DFT results

Crystal  Case  Method  Remark  Lower bound on log10 of the ratio of uptake rates, Ru(0001) to SiOCH, at 150 °C  Lower bound on log10 of the ratio of uptake rates, Ru(0001) to SiOCH, at 250 °C  Lower bound on log10 of the ratio of uptake rates, Ru(0001) to SiOCH, at 350 °C  Upper limit of the log10 uptake-rate ratio Ru(0001)/SiOCH at 150 °C  Upper limit of the log10 uptake-rate ratio Ru(0001)/SiOCH at 250 °C  Upper limit of the log10 uptake-rate ratio Ru(0001)/SiOCH at 350 °C
bare Ru(0001) versus methylated amorphous SiO2 (a model of SiOCH), with 2.8 Si-CH3 and 1.4 OH per nm²  initial uptake of (1,3-cyclohexadiene)(p-cymene)ruthenium after the inhibitor acetylacetone (enol) (100 Pa; a full layer wherever it stays), precursor at 10 Pa  transition-state theory on r2SCAN+rVV10 (no better than guessing on published processes)  this method missed its lab check on sticking probabilities; first steps on ideal surfaces, not a film's selectivity; one patch of a glass that a learned potential made; the limits are for a further step that takes 1 s or no time; the slab may have a lower form; this approach missed its lab check on selectivity; uptake on Ru(0001) is rough; uptake on SiOCH may be too low  -7.9  -6.3  -5.2  -2.6  0.5  2.6